Simulation summary

When tetragonal Mo6CoMn2Ni3 (P4mm, no. 99) is calculated with MGGAC, the net magnetization is 0.54 μB/atom.
We ran PBEsol+SOC on half-Heusler ErPdBi and found that its net magnetization is 0.84 μB/atom.
We ran PBEsol+SOC on trigonal BaMn2F6 (P-31m, no. 162) (↑↑↓ spin order) and found that its net magnetization is 0.37 μB/atom.
We ran WC on cubic MgCo2 (Fd-3m, no. 227) and found that its net magnetization is 0.92 μB/atom.
We ran optB88-vdW on tetragonal iron(III) antimonate (I4_1md, no. 109) and found that its net magnetization is 0.00 μB/atom.
We ran DFT-r2SCAN on Fe5Co6In (Immm) (+1.6% biaxial strain in the (001) plane, other dimensions held) and found that its net magnetization is 2.08 μB/atom.
When hexagonal manganese ditelluride (P6_3mc, no. 186) (with the lattice vectors of TiTe2) is calculated with MS-B86bl, the net magnetization is 1.04 μB/atom.
When rhombohedral Y3Co7Pt2 (R-3m, no. 166) is calculated with DFT-HSE06, the net magnetization is 1.00 μB/atom.
We ran HSE06+D3(BJ) on trigonal VSn4Te10 (P-3m1, no. 164) (uniaxially strained by -2% along [11-20]) and found that its net magnetization is 0.12 μB/atom.
When orthorhombic IrTl2BiO8 (Cmmm, no. 65) is calculated with SCAN+rVV10, the net magnetization is 0.16 μB/atom.
We ran DFT-r2SCAN on orthorhombic Zr3Co3Zn2Hg (Amm2, no. 38) ((001) biaxial strain, ε = -3%) and found that its net magnetization is 0.22 μB/atom.
When tetragonal HfCrPd6 (P4/mmm, no. 123) is calculated with DFT-r2SCAN, the net magnetization is 0.42 μB/atom.